Computed values

m-HfO2, Ti-Al pair (Ti_Hf–Al_Hf), charge 0, spin 1/2, about C1 symmetry, nucleus: O with 3 Hf at 2.02 to 2.16 Å, 2.97 Å from the atom with the most spin
functional: DFT-HSE06
remark: a lower, rearranged state exists
isotropic hyperfine parameter a for ¹⁷O: -3.06 MHz
axial component of the ¹⁷O hyperfine tensor, (A∥ − A_iso)/2: -3.58 MHz
nuclear quadrupole coupling constant of ¹⁷O: -0.87 MHz
nuclear quadrupole coupling asymmetry η: 0.50
integrated spin magnetization in the atom's Voronoi volume: 0.019 electrons
PAW-sphere s spin population of the atom: 0.001 electrons

theta-Al2O3, Hf at the Al position, charge 0, spin 1/2, on the Al site with 6 O at a mean 1.93 Å, about Cs symmetry, nucleus: O with 2 Al at 1.76 to 1.81 Å and 1 Hf at 2.04 Å, 2.04 Å from the atom with the most spin, mean of 2 alike
functional: DFT-HSE06
isotropic hyperfine parameter a for ¹⁷O: -27.8 MHz
axial component of the ¹⁷O hyperfine tensor, (A∥ − A_iso)/2: -8.19 MHz
nuclear quadrupole coupling constant of ¹⁷O: -1.39 MHz
nuclear quadrupole coupling asymmetry η: 0.39
integrated spin magnetization in the atom's Voronoi volume: 0.078 electrons
PAW-sphere s spin population of the atom: 0.003 electrons